Computed values

According to GGA-PBEsol, the Cd<sub>Al</sub> defect (site 2 of 3) in aluminum(III) oxide (R-3) (site fraction 1/16) has a net spin moment of the cell of 1 μB and a largest spin moment on one atom of 0.105 μB.

According to r²SCAN, Sb substituting for Te (site 4 of 5) in Cd2Mn3Te5 (Cm) (1 in 15) (remark: not the ground state) has a net spin moment of the cell of 44 μB and a largest spin moment on one atom of 4.432 μB.

According to GGA-PBE, Ag substituting for Cd in CdInAlO4 (R3m) (1 in 4) has a net spin moment of the cell of 1 μB and a largest spin moment on one atom of 0.301 μB.

At the GGA-PBE level, the N<sub>O</sub> defect (next to 1 Zr) in lead zirconate titanate 50/50 (I4mm) (site fraction 1/18) shows a net spin moment of the cell of 1 μB and a largest spin moment on one atom of 0.854 μB.

At the GGA-PBEsol level, a neutral Nb vacancy in perovskite-type RbNbO3 (Amm2) (30-atom cell) shows a net spin moment of the cell of 1 μB and a largest spin moment on one atom of 0.309 μB.

According to r²SCAN, the neutral V<sub>N</sub> defect in ScInN<sub>2</sub> (R-3m) (28 atoms/cell) has a net spin moment of the cell of 0.999 μB and a largest spin moment on one atom of 0.072 μB.

According to r²SCAN, In substituting for Si in KAlSiO4 (P31c) (1 in 6) has a net spin moment of the cell of 1.001 μB and a largest spin moment on one atom of 0.142 μB.

At the GGA-PBE level, the neutral V<sub>Si</sub> defect (site 1 of 3) in SnSiC<sub>2</sub> (P3m1) (36 atoms/cell) (remark: doubtful: the moment doesn't fit the electron count, so bands are partly filled on this k-mesh) shows a net spin moment of the cell of 1.784 μB and a largest spin moment on one atom of 0.359 μB.

According to DFT-LDA, the In<sub>Zr</sub> defect in HfZrSnSe<sub>6</sub> (P3m1) (site fraction 1/4) (remark: doubtful) has a net spin moment of the cell of 0.001 μB and a largest spin moment on one atom of 0.000 μB.

At the PBE+D3 level, a neutral Ge vacancy (4-fold site) in Ge2SiN4 (Imma) (28-atom cell) (remark: doubtful) shows a net spin moment of the cell of 0.154 μB and a largest spin moment on one atom of 0.027 μB.

According to GGA-PBE, the Al<sub>Cr</sub> defect in copper chromium disulfide (R3m) (site fraction 1/7) has a net spin moment of the cell of 18 μB and a largest spin moment on one atom of 3.034 μB.

At the r²SCAN level, the As<sub>Se</sub> defect (next to 1 Mg and 3 Zn) in MgZnSe<sub>2</sub> (P3m1) (site fraction 1/18) shows a net spin moment of the cell of 1 μB and a largest spin moment on one atom of 0.200 μB.

According to DFT-LDA, vanadium on the titanium site in TiAsCl (P3m1) (-1% (0001) epitaxial strain, dopant fraction 1/9) (remark: doubtful) has a net spin moment of the cell of 0.000 μB and a largest spin moment on one atom of 0.000 μB.

According to r²SCAN+D4, the N<sub>O</sub> defect (site 3 of 3) in silicon(IV) oxide (Ima2) (dopant: N, 12.5%) has a net spin moment of the cell of 1 μB and a largest spin moment on one atom of 0.575 μB.

According to r²SCAN+rVV10, the neutral V<sub>Zr</sub> defect (4-fold site) in Zr<sub>2</sub>N<sub>2</sub>O (P2<sub>1</sub>/m) (40 atoms/cell) (remark: doubtful: the moment doesn't fit the electron count, so bands are partly filled on this k-mesh) has a net spin moment of the cell of 3.333 μB and a largest spin moment on one atom of 0.682 μB.

At the GGA-PBEsol level, the Mn<sub>Li</sub> defect (site 1 of 2) in Li<sub>2</sub>TaNbO<sub>6</sub> (R3) (site fraction 1/8) (remark: doubtful: the moment doesn't fit the electron count, so bands are partly filled on this k-mesh) shows a net spin moment of the cell of 5.258 μB and a largest spin moment on one atom of 4.303 μB.

According to AM05, a neutral Mo interstitial in KAlMo2O8 (P-3m1) (36-atom cell) has a net spin moment of the cell of 2 μB and a largest spin moment on one atom of 0.998 μB.

At the GGA-PBE level, P substituting for S (site 4 of 6) in MgZn5S6 (P3m1) (1 in 18) shows a net spin moment of the cell of 1 μB and a largest spin moment on one atom of 0.231 μB.

According to rev-vdW-DF2, N substituting for O in H2NiO2 (P-3m1) (under +0.75% of biaxial strain in the (0001) plane, 8.33% N) has a net spin moment of the cell of 11 μB and a largest spin moment on one atom of 1.584 μB.

At the r²SCAN level, the Pt<sub>Ni</sub> defect (next to 8 Ni and 4 Si) in Ni<sub>6</sub>GaSi (P4/mmm) (dopant: Pt, 16.7%) shows a net spin moment of the cell of 1.311 μB and a largest spin moment on one atom of 0.335 μB.

According to PBE+U, the Ru<sub>Ta</sub> defect in K<sub>2</sub>TaNbO<sub>6</sub> (Fm-3m) (site fraction 1/4) has a net spin moment of the cell of 3 μB and a largest spin moment on one atom of 1.673 μB.

According to GGA-PBEsol, the Bi<sub>Se</sub> defect in wurtzite cadmium(II) selenide (site fraction 1/18) (remark: doubtful: the moment doesn't fit the electron count, so bands are partly filled on this k-mesh) has a net spin moment of the cell of 0.752 μB and a largest spin moment on one atom of 0.185 μB.

At the GGA-PBE level, a Sb substitutional on Se in S2 Se2 V1 W1 (P-6m2) (1 in 8) (remark: doubtful) shows a net spin moment of the cell of 2.376 μB.

According to DFT-LDA, N substituting for O (site 8 of 8) in Hf3ZrO8 (P1) (1 in 16) has a net spin moment of the cell of 1 μB and a largest spin moment on one atom of 0.484 μB.

At the GGA-PBEsol level, the neutral V<sub>Nb</sub> defect (site 1 of 2) in CaZrNb<sub>2</sub>O<sub>8</sub> (C2) (24 atoms/cell) shows a net spin moment of the cell of 5 μB and a largest spin moment on one atom of 0.852 μB.

At the GGA-PBE level, Li substituting for Mg in InGaMgO4 (R3m) (1 in 4) shows a net spin moment of the cell of 0.999 μB and a largest spin moment on one atom of 0.172 μB.

According to PW91, the neutral V<sub>Hf</sub> defect (4-fold site) in Hf<sub>2</sub>SnSiO<sub>8</sub> (I-4m2) (24 atoms/cell) has a net spin moment of the cell of 4 μB and a largest spin moment on one atom of 0.320 μB.

According to DFT-LDA, the neutral V<sub>Ga</sub> defect in a sheet of gallium monosulfide (36 atoms/cell) (remark: doubtful) has a net spin moment of the cell of 1 μB.

At the GGA-PBEsol level, Sb substituting for Mg in MgZn2Te3 (P3m1) (1 in 4) (remark: doubtful: the moment doesn't fit the electron count, so bands are partly filled on this k-mesh) shows a net spin moment of the cell of 0.663 μB and a largest spin moment on one atom of 0.164 μB.

According to r²SCAN+rVV10, the neutral Al<sub>P</sub> defect (site 2 of 3) in Al<sub>4</sub>P<sub>3</sub>Sb (R3m) (32 atoms/cell) (remark: doubtful: the moment doesn't fit the electron count, so bands are partly filled on this k-mesh) has a net spin moment of the cell of 1.182 μB and a largest spin moment on one atom of 0.117 μB.

At the PBE+D3(BJ) level, Fe substituting for Ga (site 1 of 4) in δ-GaSe (P63mc) (12.5% Fe) (remark: doubtful: the moment doesn't fit the electron count, so bands are partly filled on this k-mesh) shows a net spin moment of the cell of 2.187 μB and a largest spin moment on one atom of 1.982 μB.

According to PBE+D3, the Br<sub>Se</sub> defect in SiSeS (Pban) (site fraction 1/16) has a net spin moment of the cell of 1 μB and a largest spin moment on one atom of 0.229 μB.